First-principles data

According to BEEF-vdW, AuCu3Al2 (I41/amd) (remark: doubtful: it includes the strain energy of another functional's geometry) has a ΔE$_f$ of -0.19 eV per atom.
At the SCAN level, Sr$_2$Ir$_2$GaGe (P4mm, #99) shows an electronic DOS in a window of about ±0.4 eV centered on the Fermi energy of 0.451 states/eV per atom.